compound; system; theory; remark; TS energy vs. gas-phase reactant [eV]
reaction RuCp2* → Ru(Cp)* + (Cp)* on Ru(0001) precovered with 10.1 O per nm²; 1.59 nm² cell; r2SCAN+rVV10//rev-vdW-DF2; "the same calculation in rev-vdW-DF2 missed its lab check on clean surfaces' barriers; DFT didn't follow the whole path"; 0.86
reaction Mo((CH3)3CN)2(N(CH3)2)2* → Mo((CH3)3CN)(N(CH3)2)2* + (CH3)3CN* on Mo(110) precovered with 3.4 N(CH3)2 per nm²; 1.75 nm² cell; RPBE//rev-vdW-DF2; -; 6.65
MoOCl4* dissociation into MoOCl3* and Cl* on the Si-terminated (112) surface of tetragonal MoSi2 with 19.4 preadsorbed Mo atoms per nm²; 1.24 nm² cell; r2SCAN+rVV10//rev-vdW-DF2; "the same calculation in rev-vdW-DF2 missed its lab check on clean surfaces' barriers; the saddle has no imaginary mode on a rigid slab; an earlier saddle may be higher"; -8.45
the reaction CH3CH2OH* → CH3CHOH* + H* on Rh(111) precovered with 9.9 CO per nm²; 1.01 nm² cell; RPBE//rev-vdW-DF2; "the barrier may be too high, as the path starts above the reactants' lowest state; the barrier may be too low, as DFT didn't follow the whole path; any barrier to entering the layer is left out"; 1.21
Ir(CH2CHCH2)(CO)3* → Ir(CH2CCH2)(CO)3* + H* on Ir(111); -; rev-vdW-DF2; "this method missed its lab check; the barrier may be far too high, as the path may not begin at the reactant's lowest pose; it probably has a faster way to split"; -3.47